{"formula": "Cu2In2Se3S", "sg": "C2", "case": "+0.8% uniaxial strain along [010]", "xc": "PBE", "remark": "doubtful", "uniaxial stress (+ tensile, − compressive) [GPa]": 0.401}
{"formula": "CaYb", "sg": "Pmmn", "case": "-2.25% uniaxial strain along [100], other dimensions held", "xc": "PBEsol", "uniaxial stress (+ tensile, − compressive) [GPa]": -0.845}
{"formula": "chalcopyrite CuInSe2", "sg": "I-42d", "case": "+2% uniaxial strain along [001], other dimensions held", "xc": "PBE", "remark": "doubtful", "uniaxial stress (+ tensile, − compressive) [GPa]": 1.510}
{"formula": "TiSn2S3Se3", "sg": "P3m1", "case": "-0.8% uniaxial strain along [1-100]", "xc": "PBE+D3(BJ)", "uniaxial stress (+ tensile, − compressive) [GPa]": -0.785}
{"formula": "CuAl5", "sg": "P-3m1", "case": "-4.5% uniaxial strain along [0001]", "xc": "r2SCAN", "uniaxial stress (+ tensile, − compressive) [GPa]": -3.094}
{"formula": "stannite Cu2CdSiTe4", "case": "+1.6% uniaxial strain along [110]", "xc": "PBEsol", "remark": "doubtful", "uniaxial stress (+ tensile, − compressive) [GPa]": 1.044}
{"formula": "InCuO", "sg": "P2/c", "case": "+4.5% uniaxial strain along [100], other dimensions held", "xc": "PBEsol", "remark": "doubtful", "uniaxial stress (+ tensile, − compressive) [GPa]": 2.780}
{"formula": "ordered GeTe0.25Se0.75", "sg": "R3m", "case": "+3.6% uniaxial strain along [0001]", "xc": "PBE", "uniaxial stress (+ tensile, − compressive) [GPa]": 0.701}
{"formula": "δ-MoN", "sg": "P63mc", "case": "-2% uniaxial strain along [0001]", "xc": "r2SCAN", "uniaxial stress (+ tensile, − compressive) [GPa]": -11.96}
{"formula": "TiRuIrAl", "sg": "P4mm", "case": "+3% uniaxial strain along [001]", "xc": "PBEsol", "uniaxial stress (+ tensile, − compressive) [GPa]": 10.03}
{"formula": "trigonal Te", "case": "-4.5% uniaxial strain along [1-100], other dimensions held", "xc": "PBE+D3(BJ)", "uniaxial stress (+ tensile, − compressive) [GPa]": -3.205}
{"formula": "stannite Cu2HgSiTe4", "case": "+1.5% uniaxial strain along [110]", "xc": "PBE", "remark": "doubtful", "uniaxial stress (+ tensile, − compressive) [GPa]": 0.808}
{"formula": "CoNi6Cu", "sg": "P4/mmm", "case": "+1.6% uniaxial strain along [001]", "xc": "PBEsol", "remark": "doubtful", "uniaxial stress (+ tensile, − compressive) [GPa]": 2.970}
{"formula": "CuRu2P2I2", "sg": "F-43m", "case": "-1% uniaxial strain along [111]", "xc": "PBE", "remark": "doubtful", "uniaxial stress (+ tensile, − compressive) [GPa]": -1.000}
{"formula": "SnGeSi2O8", "sg": "P1", "case": "+1.5% uniaxial strain along [001]", "xc": "rigid-ion Morse (force field)", "remark": "doubtful", "uniaxial stress (+ tensile, − compressive) [GPa]": 0.503}
{"formula": "GeSi2O6", "sg": "C222", "case": "+3% uniaxial strain along [010], other dimensions held", "xc": "PBE", "uniaxial stress (+ tensile, − compressive) [GPa]": 4.465}